DFT results

| Compound | System | Functional | Remark | Result |
|---|---|---|---|---|
| reaction acac* → CH3C(CH)O* + CH3CO* on Co/Si-terminated CoSi2(110) | acac: acetylacetonate | optB88-vdW//rev-vdW-DF2 | not checked against measurements | reaction energy for separately adsorbed reactants and products -0.02 eV |
| Rh(CO)2* dissociation to Rh(CO)* and CO* on Al–Rh-terminated RhAl(110) with an adlayer of 11.9 Al atoms nm⁻² | simulation cell of 1.01 nm² in the surface plane | optB88-vdW//rev-vdW-DF2 | this method puts whole depositions too far uphill; the surface itself rearranges | reaction energy for separately adsorbed reactants and products -0.33 eV |
| CH3CH2CH2CH2* dissociation to CH3CH2CH2CH* and H* on Mo/Si-terminated t-MoSi2(110) | - | r2SCAN+rVV10//rev-vdW-DF2 | not checked against measurements | reaction energy for separately adsorbed reactants and products -0.08 eV |
| non-crystalline HfO2 bearing 6.7 surface OH groups per nm² | reaction O-H* + AlMe2Cl → O-AlMeCl* + CH4 (first ligand exchange), periodic cell with a 1.19 nm² cross section | RPBE//r2SCAN+rVV10 | not checked against measurements; one patch of a glass that a learned potential made | ΔE from infinitely separated reactants to infinitely separated products for the best of the sites tested -2.57 eV |
| loss of one H atom from adsorbed SiH2(CH3)2 to the Ni(111) surface, leaving SiH(CH3)2* and H* | - | RPBE//rev-vdW-DF2 | not checked against measurements | reaction energy for separately adsorbed reactants and products -1.24 eV |
| reaction Hf(N(CH3)2)3(NH)* → Hf(N(CH3)2)3N* + H* on Hf/N-terminated HfN(100) | - | rev-vdW-DF2 | this method puts whole depositions too far uphill | reaction energy for separately adsorbed reactants and products 0.21 eV |
| α-Al2O3(0001) hydroxylated to 15.3 bridging OH/nm² | reaction O-H* + (O)2SiCl2* → (O)3SiCl* + HCl (later ligand exchange; following O-H* + SiCl4 → O-SiCl3* + HCl and then O-H* + O-SiCl3* → (O)2SiCl2* + HCl; the grafted Si is bonded to two O of the surface), periodic cell with a 1.37 nm² cross section | RPBE//r2SCAN+rVV10 | not checked against measurements | reaction energy ΔE with the products at infinite separation -0.01 eV; reaction energy to the adsorbed products, before desorption -0.05 eV; ΔE for desorption of the volatile product 0.04 eV |
| Ge(111) with every top Ge atom bearing a single H | etch step (*Ge)GeH3 + H(g) → *Ge• + GeH4(g) (H• breaking the last Ge-Ge back bond), lateral cell area of 1.25 nm² | RPBE//r2SCAN+rVV10 | not checked against measurements | overall reaction energy, separated reactants to separated products -1.41 eV; reaction energy to the adsorbed products, referenced to the separated reactants, excluding desorption -1.32 eV; desorption energy of the gaseous reaction product -0.08 eV |
| clean GaSb(110) | etch step *GaBr + HBr(g) → *GaBr-Br + H (on 1 Sb), where Br is shared with Ga (HBr splitting its H-Br bond; once the site has reacted with 1 HBr), periodic slab with a lateral area of 1.58 nm² | r2SCAN+rVV10 | not checked against measurements | product energy minus the sum of the isolated reactant energies -0.41 eV |
| reaction Zr(cyclo[C(CH2)CHCHCHCH])* → Zr* + cyclo[C(CH2)CHCHCHCH]* on Si-terminated ZrSi2(021) (axes c < a < b) | - | optB88-vdW//rev-vdW-DF2 | this method puts whole depositions too far uphill | reaction energy for separately adsorbed reactants and products 1.56 eV |
| F-covered Si(110) with one adatom bound to each topmost Si | etch step (*Si)(*SiF)2SiF + Cl(g) → (*Si)(*SiF)SiClF + *SiF• (Cl• breaking the Si-Si chain bond), periodic slab with a lateral area of 1.25 nm² | HSE06-D3(BJ)//r2SCAN+rVV10 | not checked against measurements; other bonds change too; without the halogen atom's spin-orbit coupling | product energy minus the sum of the isolated reactant energies -1.10 eV |
| step HI* → H* + I* on the Si-terminated NiSi2(111) surface with an I precoverage of 6.9 nm⁻² | simulation cell of 1.15 nm² in the surface plane | RPBE//rev-vdW-DF2 | not checked against measurements; an adsorbed state may be short-lived | reaction energy for separately adsorbed reactants and products -0.47 eV |
| ligand-elimination step PtF* + H* → Pt* + HF* on Pt(111) | - | rev-vdW-DF2 | this method puts whole depositions too far uphill | reaction energy for separately adsorbed reactants and products 0.43 eV |
| reaction Zr(CH3NCH2)(N(CH3)2)* → Zr(N(CH3)2)* + CH3NCH2* on Al-terminated D023-ZrAl3(110) | - | RPBE//rev-vdW-DF2 | this method puts whole depositions too far uphill | reaction energy for separately adsorbed reactants and products 0.66 eV |
| dissociation of adsorbed cyclo[CH(SiI)CHCHCHCH] into cyclo[CH(Si)CHCHCHCH]* and I* on Si/Ti-terminated Ti5Si3(0001) | - | rev-vdW-DF2 | not checked against measurements; the program warned about an electronic state | reaction energy for separately adsorbed reactants and products -1.12 eV |
| pristine TiN(100) surface | reaction Ti(OiPr)4 → Ti(OiPr)3* + OiPr* (dissociative adsorption), 1.16 nm² slab cell | r2SCAN+rVV10 | not checked against measurements; a structure isn't fully relaxed | reaction energy with the separated reactants as the zero of energy, to the product -3.35 eV |
| reaction Al(dmap)I* → AlI* + dmap* on Al-terminated Ni2Al3(10-11) | dmap: 1-dimethylamino-2-propoxide | optB88-vdW//rev-vdW-DF2 | this method puts whole depositions too far uphill | reaction energy for separately adsorbed reactants and products 0.04 eV |
| hydroxylated α-cristobalite SiO2(101) with 4.9 single silanols per nm² | reaction O-H* + VCp2 → O-V(C5H5)* + CpH (first ligand exchange), 1.63 nm² slab cell | r2SCAN+rVV10 | not checked against measurements; a second program differs on some of this step's energies | reaction energy ΔE, separated reactants → separated products 0.95 eV; reaction energy to the adsorbed product state, referenced to the separated reactants, before desorption -0.44 eV; energy cost of desorbing the gaseous product from the surface 1.38 eV |
| Al(CH3CH(CH2)CH3)Cl2* → Al(CH3CH(CH2)CH3)Cl* + Cl* on the Al/Ru-terminated RuAl(110) surface | - | optB88-vdW//rev-vdW-DF2 | this method puts whole depositions too far uphill | reaction energy for separately adsorbed reactants and products 0.18 eV |
| F-covered GaN(0001) having three F atoms for each four uppermost Ga | ligand transfer F* + Hhfac → hfac* + HF, which hands hfac to a top Ga atom (originally bonded to 3 N and 3 F), lateral cell area of 1.40 nm² | r2SCAN+rVV10 | not checked against measurements; the polar slab has an unscreened field | reaction energy ΔE = E(separated products) − E(separated reactants), lowest-energy surface structure found -1.41 eV |
| reaction TaH2(NH2)Cp2* → TaH2Cp2* + NH2* on N-terminated ε-TaN(10-11) | - | rev-vdW-DF2 | this method puts whole depositions too far uphill; an adsorbate's ring lies on the surface, and has nearly left its metal | reaction energy for separately adsorbed reactants and products -1.24 eV |
| pristine GaP(110) surface | etch step SF4(g) → F (on 1 Ga) + SF3 (on 1 P) (SF4 breaking its S-F bond), lateral cell area of 1.25 nm² | rev-vdW-DF2//r2SCAN+rVV10 | not checked against measurements | reaction energy with the separated reactants as the zero of energy -0.78 eV |
| loss of one H atom from adsorbed CH3C(CH2)OH to the Ir(100) surface, leaving CH3C(CH)OH* and H* | - | RPBE//rev-vdW-DF2 | not checked against measurements | reaction energy for separately adsorbed reactants and products -0.23 eV |
| the reaction CH3OH* → CH3* + OH* on Ru(0001) precovered with 0.6 cymene per nm² | 1.59 nm² cell, cymene: p-cymene | optB88-vdW//rev-vdW-DF2 | not checked against measurements | reaction energy for separately adsorbed reactants and products -0.76 eV |
| reaction SiH3CH3* → CH3* + SiH3* on Ru/Si-terminated CsCl-type RuSi(110) precovered with 3.1 PF3 per nm² | simulation cell of 0.97 nm² in the surface plane | RPBE//rev-vdW-DF2 | not checked against measurements; it may split as it lands | reaction energy for separately adsorbed reactants and products 0.77 eV |
| reaction TiCp2* → Ti(Cp)* + (Cp)* on Si-terminated TiSi(210) (axes b < c < a) | - | r2SCAN+rVV10//rev-vdW-DF2 | this method puts whole depositions too far uphill; the surface itself rearranges | reaction energy for separately adsorbed reactants and products -0.20 eV |
| elementary step CH3NCH* → CH3N* + CH* over Al/Cu-terminated CuAl2(101) (θ phase) | - | rev-vdW-DF2 | not checked against measurements | reaction energy for separately adsorbed reactants and products -0.20 eV |
| (0001) surface of β-Si3N4 with 6.0 NH2 nm⁻² and 6.0 NH nm⁻² | etch step (*N)2Si(OH)2 + H3PO4(g) → (*N)Si(OH)2(OPO(OH)2)···*NH (H3PO4 adding across the Si-N back bond; once the site has reacted with 1 H2O; the site also has a dative bond to *NH2), lateral cell area of 1.50 nm² | r2SCAN+rVV10 | not checked against measurements; other bonds change too | reaction energy from the separated reactants to the product, at the best site found -2.11 eV |
| pristine AlN(10-10) surface | reaction TiCl4 → TiCl3* + Cl* (dissociative adsorption), 0.93 nm² slab cell | RPBE//r2SCAN+rVV10 | not checked against measurements; other bonds change too | reaction energy with the separated reactants as the zero of energy, to the product -2.54 eV |
| the reaction Cu(iPr-amd)* → Cu* + iPr-amd* on Al/Cu-terminated η2-CuAl(001) (axes b < c < a) | iPr-amd: N,N'-diisopropylacetamidinate | r2SCAN+rVV10//rev-vdW-DF2 | this method puts whole depositions too far uphill | reaction energy for separately adsorbed reactants and products 0.00 eV |
| reaction CoH(tmeda)Cl* → Co(tmeda)Cl* + H* on Co(0001) | tmeda: tetramethylethylenediamine | r2SCAN+rVV10//rev-vdW-DF2 | this method puts whole depositions too far uphill; a pose with a barely broken bond is lower | reaction energy for separately adsorbed reactants and products 0.11 eV |
| amorphous Al3O3N | reaction Al-O + HCl → Al-Cl + H-O of one molecule with one Al-O bond, at one 1.95 Å bond picked for a low transition state, with the attacked Al bonded to 4 O and 1 N, and the leaving O to 3 Al at angles of 109° and 138° to the bond | PBE0-D3(BJ) on r2SCAN+rVV10 geometries | the same calculation in r2SCAN+rVV10 missed its lab check on reaction energies; a learned potential made the glass; other bonds change too; the search is unsure in glasses with a metal; the molecule falls apart with no barrier | energy of reaction from the separated gas molecule and glass, negative when energetically favored 0.43 eV |